We ran r²SCAN on an O atom (of a hydroxyl; neighbours Zn at 1.98 Å (which has 4 O), Zn at 2.22 Å (5 O), In at 2.28 Å (6 O); H at 0.990 Å; 0.99 Å from the defect) at interstitial H (charge -1; as a hydroxyl; nearest metals Zn at 2.1 Å, Zn at 2.4 Å, In at 2.7 Å, In at 2.8 Å and In at 2.9 Å) in indium zinc oxide (amorphous, 2 In per 1 Zn) (remark: not checked against measurements; a learned potential made the glass; it may ionize in a larger cell; metals trap two of the electrons, and in HSE06 such forms are almost never as stable as charge +1; without the cell's charged background, about 0.2 eV higher per unit of positive charge; with the core hole its sign may differ) and found that its initial-state contribution to the O 1s binding energy shift from the average over O atoms in the defect-free film is 0.61 eV and its initial-state chemical shift of the O 1s XPS binding energy from the same atom's defect-free value is 0.24 eV.